Simulation summary

Q: What does r²SCAN+rVV10 give for a C atom (in C5HF6O2; bonded to H and 2 C) of reacted hexafluoroacetylacetone (enol) (split into C5HF6O2 (on Zr) and H (on O)) on hydroxylated monoclinic ZrO2(-111), with 4.5 bridging OH per nm² (coverage 0.75 per nm²) (remark: other products may be lower)?
A: The r(C-H) is 1.08 Å, the minimum C–C bond length is 1.39 Å, the largest bond length d(C–C) is 1.42 Å and the Δz above the uppermost heavy atom of the adsorbate-free surface is 2.0 Å.

Q: What does HSE06-D3//r²SCAN+rVV10 give for GaEt3 adsorbed on bare Si(100), with buckled dimers (p(2×2)) (intact molecule, surface coverage 0.85 nm^-2) (remark: the same calculation in r2SCAN+rVV10 missed its lab check; at best metastable, as a reacted form is lower in r2SCAN+rVV10)?
A: The E_ads (negative for stable adsorption) is -1.46 eV.

Task: estimate the DD-PBE0 on HSE06 geometries result for interstitial N in wurtzite AlN in P63mc (charge +2, spin 1/2, about C1 symmetry, nucleus: Al with 4 N at 1.83 to 1.95 Å, 2.75 Å from the atom with the most spin).
Answer: e²qQ/h of ²⁷Al 18.6 MHz and local spin population from Voronoi analysis 0.033 electrons

Q: What does transition-state theory on RPBE//r²SCAN+rVV10 give for the reaction O-H* + O-AlMe(OiPr)* → (O)2Al(OiPr)* + CH4 (later ligand exchange; following O-H* + AlMe2(OiPr) → O-AlMe(OiPr)* + CH4; the grafted Al is bonded to one O and one OH of the surface) on amorphous SiO2 with an areal OH density of 4.1 groups/nm² (1.45 nm² supercell) (remark: r2SCAN+rVV10 missed its lab check on barriers; a higher saddle may lie on the way; one patch of a glass that a learned potential made)?
A: The lg(k/s⁻¹) at 100 °C is -1.4, the lg(k/s⁻¹) at 200 °C is 1.5, the lg(k/s⁻¹) at 300 °C is 3.4 and the lg(k/s⁻¹) at 400 °C is 4.7.

Task: estimate the HSE06 on r²SCAN geometries result for an In atom (bonded to 6 O at 2.11 to 2.34 Å) in amorphous InGaZnO4 of low density (5.53 g/cm³) (defect-free, quenched sample 5) (remark: such values missed their lab check, which had only other elements; a learned potential made the glass).
Answer: ¹¹⁵In nuclear quadrupole coupling constant (C_Q) 182 MHz

Q: What does r²SCAN+rVV10 give for the etch step PF3(g) → F (on 1 Ga) + PF2 (on 1 Ga and 1 N) (PF3 breaking its P-F bond) on bare GaN(10-10) (0.99 nm² cell) (remark: the path starts from an adduct)?
A: The change in zero-point energy upon adsorption, before reaction is 0.05 eV.

Q: What does r²SCAN+rVV10//rev-vdW-DF2 give for cyclo[C(CHCH2)CHCHCHCHCH]* + O* → cyclo[C(CHCH)CHCHCHCHCH]* + OH* on Mo(321) (remark: the same calculation in rev-vdW-DF2 missed its lab check)?
A: The activation barrier with respect to the separately adsorbed reactants is 1.48 eV.

Task: estimate the r²SCAN+rVV10 result for a free-standing (-111) film of 5 cation layers cut from monoclinic (P21/c) HfO2 (with 6 H2O taken up on each face per 44 Å² cell) (remark: not checked against measurements).
Answer: mean cation q_Bader (cation layer 1 from the surface, two-face average) 2.66 e, mean cation q_Bader (cation layer 2 from the surface, two-face average) 2.65 e and mean cation q_Bader (cation layer 3 from the surface, two-face average) 2.66 e

Task: estimate the r2SCAN result for a Zn atom (bonded to 3 O; to 4 O without the defect; 2.58 Å from the defect) at an O vacancy (charge 0; the missing O was bonded to 1 In and 3 Zn; nearest metals Zn at 1.6 Å, Zn at 1.7 Å, In at 2.2 Å, Zn at 2.6 Å and Zn at 3.1 Å) in amorphous indium-zinc oxide (1:5 In:Zn) (remark: not checked against measurements; a learned potential made the glass; with the core hole its sign may differ).
Answer: initial-state Zn 1s core-level binding energy shift relative to the Zn average in the defect-free film 1.22 eV and initial-state zinc 1s core-electron binding energy minus that of the same atom without the defect 0.67 eV

Q: What does transition-state theory on optB88-vdW//r²SCAN+rVV10 give for the reaction Ti(NMe2)4 → C8H23N4Ti* + H* (by C-H scission; Ti(NMe2)4 = tetrakis(dimethylamido)titanium) at a full inhibitor layer of aniline (bound by aniline → C6H6N* + ½ H2; 1.9 per nm²), less one molecule per cell, on Ru (0001), bare (1.57 nm² supercell, gas pressure 10 Pa) (remark: not checked against measurements; with estimated vibrations)?
A: The kB T² d ln k/dT for the reaction from the adsorbed state at 250 °C is 0.51 eV, the base-10 logarithm of the unimolecular rate constant from the adsorbed state in s⁻¹ at 250 °C is 8.2, the log kb (base 10, backward reaction, s⁻¹) at 250 °C is 4.0 and the log10 of the probability of reaction per gas-surface collision at 250 °C is 0.0.

Q: What does LC-ωPBE give for a near-interface Si dangling-bond defect backed by one N and two C at nitrided SiO$_{2}$ on 4H-SiC(11$\bar{2}$0) (0.6 Å into the 4H-SiC from interface 2, total charge 0, reaction: Si• + NH3 → Si-NH2 + H) (remark: one path at one site in one model; the bonds that change differ from those named; an end point may not be fully relaxed; not checked against measurements)?
A: The barrier for the forward reaction is 1.67 eV, the reverse barrier is 0.71 eV and the energy change of the reaction (products minus reactants) is 0.96 eV.

Q: What does HSE06 on r²SCAN geometries give for an O atom (bonded to 1 In and 2 Ga; 2.80 Å from the defect) at an O vacancy holding two H (charge +2; as one H on metal and a hydroxyl; the missing O was bonded to 2 In, 1 Ga and 1 Zn; nearest metals Ga at 1.8 Å, In at 2.2 Å, Zn at 2.5 Å, In at 2.5 Å and In at 3.6 Å) in amorphous 2:3:1 indium-gallium-zinc oxide (remark: such values missed their lab check; a learned potential made the glass)?
A: The C_Q(¹⁷O) is 5.17 MHz.